According to r2SCAN meta-GGA, LaGaN (#166) has a states at the Fermi level per eV per atom of its element (La 5d) of 0.013, a states at the Fermi level per eV per atom of its element (La 4f) of 0.014, a states at the Fermi level per eV per atom of its element (Ga 4s) of 0.003, a states at the Fermi level per eV per atom of its element (Ga 4p) of 0.051 and a states at the Fermi level per eV per atom of its element (N 2p) of 0.006.
At the r2SCAN+rVV10 shifted to the HSE06 gap level, Na2HgOBr2 (Cmcm) shows an onset of direct absorption at 1 per μm of 4.30 eV, a calculated onset above band gap of 0.29 eV, an onset of direct absorption at 10 per μm of 5.07 eV, a direct absorption at 589 nm of 0.00 per μm and an efficiency of an ideal solar cell 0.5 μm thick by direct absorption of 0.0 %.
At the r2SCAN meta-GGA level, NaAlSeS (I212121) shows a field gradient Vzz (Na) of 1.00 ×10²¹ V/m², a field gradient's asymmetry (Na) of 0.42, a quadrupole coupling size (Na) of 2.50 MHz, a highest NQR line (Na) of 1.29 MHz, a field gradient Vzz (Al) of 1.06 ×10²¹ V/m² and a field gradient's asymmetry (Al) of 0.88.
At the r2SCAN meta-GGA level, MgRh3 (Imm2) shows a field gradient Vzz (Mg) of 1.36 ×10²¹ V/m², a field gradient's asymmetry (Mg) of 0.34, a quadrupole coupling size (Mg) of 6.53 MHz and a highest NQR line (Mg) of 1.92 MHz.